DFT results

gas-phase dissociation AlCl2(dmp)⁺ → AlCl2⁺ + dmp, dmp: 3-dimethylaminopropyl / ωB97M-V//ωB97X-D3(BJ) (remark: not checked against measurements) / dissociation energy at 0 K: 4.21 eV